DFT results

Ti diffusion along the Σ7 (321)[-111] symmetric tilt grain boundary in fcc Al | RPBE (remark: the same calculation in r2SCAN missed its lab check; metastable, as the host can rebuild around the defect) | segregation energy relative to the most stable site in bulk Al (negative = favourable): 0.01 eV